Formula	Case	Method	Remark	QTAIM charge of the kicked Ge atom prior to the kick [e]	pre-recoil average Bader net charge of the germanium atoms bonded to it [e]
oxygen-modified germanium (100) (starting surface: clean, p(2×2) asymmetric dimers, amount added: 3.1 atoms/nm²)	recoil ejection of Ge from the surface, kick along the outward normal to the Ge atom, which has 1 Ge-Ge and 3 Ge-O bonds to the surface and is outermost, 1.28 nm² cell at 0 K	r2SCAN meta-GGA	Bader's method divides the host's own bonds unreliably	1.26	1.00